First-principles data

Crystal	Symmetry	System	Method	Length of the most stretched Ti–Ti bond at 0% biaxial strain [angstrom]	Length of the most stretched Ti–Ti bond at 0.8% biaxial strain [angstrom]	Length of the most stretched Ti–Ti bond at 2% biaxial strain [angstrom]	Length of the most stretched Ti–Ti bond at 4% biaxial strain [angstrom]
titanium aluminide	P4/mmm, #123	L1_0 structure, equibiaxial tension in the (110) plane, stress-free along the normal	r2SCAN meta-GGA	2.811	2.833	2.867	2.923